r2SCAN+rVV10 predicts that the reaction Ge-Ge + HCl → Ge-Cl + H-Ge of one molecule with one Ge-Ge bond in amorphous GeSe (at one 2.47 Å bond picked as typical, with the attacked Ge bonded to 2 Se and 2 Ge, and the leaving Ge to 2 Se and 2 Ge at angles of 91°, 102° and 151° to the bond, before the molecule comes) (remark: a learned potential made the glass) has an attacked-Ge Bader charge of 0.53 e and an AIM charge on the departing germanium atom of 0.52 e.